Computed values

When ordered Cd₀.₆Hg₀.₄S (Imm2) is calculated with Stillinger-Weber (force field), the atomic volume is 25.0 Å^3/atom.
When ZrTaIr₂Si₂ (P2₁/m) is calculated with OFR2, the mean density of states in a window of roughly ±0.4 eV centred on E_F is 0.472 states/eV per atom.